{"compound": "clean Ru(10-10) vs. amorphous HfO2 with 6.7 OH/nm²", "system": "initial uptake of MoO2Cl2 with no inhibitor, precursor at 10 Pa", "method": "transition-state theory on r2SCAN+rVV10 (no better than guessing on published processes)", "remark": "this method missed its lab check on sticking probabilities; first steps on ideal surfaces, not a film's selectivity; one patch of a glass that a learned potential made; this approach missed its lab check on selectivity; uptake on Ru(10-10) may be too high", "log10 of the uptake selectivity for Ru(10-10) over HfO2 (ratio of rates) at 250 °C": 0.0, "log10 of the uptake selectivity for Ru(10-10) over HfO2 (ratio of rates) at 400 °C": 0.0, "log10 of the uptake selectivity for Ru(10-10) over HfO2 (ratio of rates) at 550 °C": 0.0}